Simulation summary

formula; symmetry; case; theory; average lateral strain [%]
rhombohedral BaHgO2; R-3m; +2.4% uniaxial strain along [1-100]; PBE; -0.613